TiB₂ (titanium diboride) (P6/mmm, No. 191), diffusion of interstitial O by r2SCAN meta-GGA (remark: not checked against measurements) → migration barrier for diffusion in three dimensions (without zero-point energy) 1.04 eV, migration barrier for diffusion in three dimensions (with zero-point energy) 1.02 eV
TiAl₃ (titanium trialuminide) (I4/mmm, No. 139), diffusion of interstitial C by r2SCAN meta-GGA (remark: not checked against measurements) → migration barrier for diffusion in three dimensions (without zero-point energy) 2.31 eV, migration barrier for diffusion in three dimensions (with zero-point energy) 2.28 eV
Ru (ruthenium metal) (P6₃/mmc, No. 194), diffusion of interstitial C by r²SCAN+rVV10 on rescaled r²SCAN geometries (remark: the same calculation in r2SCAN missed its lab check on diffusivities) → migration barrier for diffusion in three dimensions (without zero-point energy) 1.59 eV, migration barrier for diffusion in three dimensions (with zero-point energy from r2SCAN) 1.58 eV
CuAl₂ (copper dialuminide) (I4/mcm, No. 140), diffusion of interstitial Ar by r2SCAN meta-GGA (remark: not checked against measurements; the small cell strains the interstitial, raising its energy; the small cell strains the saddle, raising its energy) → migration barrier for diffusion in three dimensions (without zero-point energy) 1.97 eV, migration barrier for diffusion in three dimensions (with zero-point energy) 1.96 eV
Rh (rhodium metal) (Fm-3m, No. 225), diffusion of interstitial Br by PBEsol on rescaled r²SCAN geometries (remark: not checked against measurements; the small cell strains the interstitial, raising its energy; the small cell strains the saddle, raising its energy) → migration barrier for diffusion in three dimensions (without zero-point energy) 1.43 eV, migration barrier for diffusion in three dimensions (with zero-point energy from r2SCAN) 1.42 eV